Crystal & Space group & Method & Result \\
\hline
orthorhombic CsAgCl$_{2}$ & - & r2SCAN+rVV10 & energy of formation -1.52 eV per atom \\
KNa$_{2}$Ag$_{2}$Cl$_{5}$ & Immm, orthorhombic & r2SCAN & density 3.41 g/cm³; cohesive energy 3.04 eV/atom \\
CaZn$_{12}$ & I4/mmm, tetragonal & r2SCAN & bulk modulus 81 GPa \\
M-niobium pentoxide & - & r2SCAN & electronic permittivity 4.80; lowest optical vibration -84 cm⁻¹; highest vibration at Γ, with the longitudinal shift 1017 cm⁻¹; largest principal refractive index 2.27; largest principal Born charge of Nb 10.25 e \\
lanthanum calcium oxyborate (Ca$_{4}$LaO(BO$_{3}$)$_{3}$) & Cm, monoclinic & r2SCAN, static, by perturbation theory & powder-averaged static d 1.43 pm/V; largest static d for like polarisations 2.16 pm/V \\
Ba$_{3}$Al$_{2}$F$_{12}$ & Pnnm, orthorhombic & HSE06 & calculated least direct gap 9.21 eV \\
In$_{5}$As$_{3}$S$_{3}$ & Pmm2, orthorhombic & HSE06 & calculated least direct gap 0.97 eV; density 4.69 g/cm³; energy above competing phases 28 meV/atom \\
KHSe & P4mm, tetragonal & r2SCAN+rVV10 & density 2.86 g/cm³; cohesive energy 2.76 eV/atom \\